First-principles data

* Ni2Zn intermetallic [No. 164]: DFT (r2SCAN) width of hyperbolic range 0.00 eV, mean interband ε2 from 800 to 2500 nm 51
* thallium silver barium chloride TlAgBaCl6 [No. 149]: r²SCAN+rVV10 shifted to the HSE06 gap calculated onset above band gap 0.33 eV, onset of direct absorption at 10 per μm 3.81 eV, direct absorption at 589 nm 0.00 per μm, efficiency of an ideal solar cell 0.5 μm thick by direct absorption 4.1 %
* sodium palladium chromium sulfide Na3PdCr2S6 [No. 12]: DFT (r2SCAN) hole mass (along a) 1.1 m_e, hole mass (along b) 1.3 m_e, hole mass (normal to the ab plane) 12 m_e
* calcium cobalt silicide CaCoSi3 [No. 107]: DFT (r2SCAN) mean Bader charge (Ca) 1.35 e, mean Bader charge (Co) -1.03 e, mean Bader charge (Si) -0.11 e